First-principles data

* ordered Sn0.5Ge0.5F2 (#4), freestanding sheet, number of layers: 2: r²SCAN+rVV10+SOC IP 6.6 eV
* Ga2CO (R3m), (11-20) surface, 8.2 Å film: r²SCAN IP 4.9 eV
* ordered InP0.5Sb0.5(11-20) slab (#156), film thickness 6.6 Å: PBEsol IP 5.1 eV
* anatase HfO2(001) slab, film thickness 13.1 Å: RPBE IP 5.7 eV
* GaS (gallium sulfide), freestanding sheet: PBE IP 6.3 eV
* wurtzite AlP (P63mc), (11-20) surface, 3.9 Å film: rSCAN IP 6.3 eV
* wurtzite AlAs(10-10) slab (#186), film thickness 7.0 Å: LDA IP 5.6 eV; vs experiment: AlAs (F-43m): ionisation energy 6 eV
* ordered Hg0.5Zn0.5S(11-20) slab (#156), film thickness 7.9 Å: HSE06@PBE IP 6.6 eV
* TlAlPAs(11-20) slab (#156), film thickness 10.3 Å: r²SCAN IP 5.1 eV
* InAlSeTe (#156), freestanding sheet, number of layers: 3: PBE0@PBE (remark: doubtful) IP 6.2 eV
* ordered ZnS0.5Se0.5(10-10) slab (#186), film thickness 10.1 Å: PBEsol IP 5.5 eV
* InScO3 (indium scandium oxide) (#156), (11-20) face, film thickness 8.4 Å: HSE06 IP 6.8 eV